* GaN(0001) with three OH and one H₂O per four outermost Ga atoms, one on each, surface Ga atom (bonded to 3 N, and to 2 F of the adsorbate; 1.8 Å below the adsorbate-free surface's top heavy atom) beside reacted MoF6 (turned into F6MoO (with O from the slab, on Ga)), adsorption density 0.95 nm⁻²: PBEsol ΔSCF on r2SCAN+rVV10 geometries (remark: its lab check passed, but had no case like this; the slab has an unscreened polarization field; the surface is metastable, as it has a lower form; the slab's own field lowers the top's lines by roughly 0.2 eV against the substrate's; other products may be lower) ΔEB(Ga 2p3/2) relative to the substrate line 0.40 eV
* pristine β-Ga₂O₃(010), surface Ga atom (bonded to 3 O, and to O of the adsorbate; 0.2 Å below the adsorbate-free surface's top heavy atom) beside reacted MoO2Cl2 (split into ClMoO2 (on Ga and O) and Cl (on Ga)), adsorption density 0.73 nm⁻²: PBEsol ΔSCF on r2SCAN+rVV10 geometries (remark: its lab check passed, but had no case like this; the surface is metastable, as it has a lower form; other products may be lower) ΔEB(Ga 2p3/2) relative to the substrate line -0.09 eV
* clean GaAs(110), surface Ga atom (bonded to 3 As, and to Cl of the adsorbate; 0.3 Å below the adsorbate-free surface's top heavy atom) beside reacted Si2Cl6 (split into Cl5Si2 (on As) and Cl (on Ga)), adsorption density 0.74 nm⁻²: HSE06 ΔSCF on r2SCAN+rVV10 geometries (remark: its lab check passed, but had no case like this; other products may be lower) ΔEB(Ga 2p3/2) relative to the substrate line 0.17 eV